{"formula": "a-InGaZnO (In:Ga:Zn = 5:1:6)", "case": "O atom (bonded to 1 In and 3 Zn at 1.92 to 2.09 Å), melt-quench model no. 3, without defects", "xc": "LAK on r2SCAN geometries", "remark": "such values missed their lab check; a learned potential made the glass", "¹⁷O NMR quadrupolar coupling parameter C_Q [MHz]": -2.10}
{"formula": "clean Si0.25Ge0.75(001)-2×1", "case": "band of the Si-H stretch of SiH bonded to two Ge and Si (one mode per cell) at the reacting site after the step GeH4(g) → GeH3* + H* (at the two atoms of one dimer (bare Si and bare Si)), 2.5 nm² supercell", "xc": "rev-vdW-DF2", "remark": "the product may have lower forms", "harmonic wavenumber [cm-1]": 2065}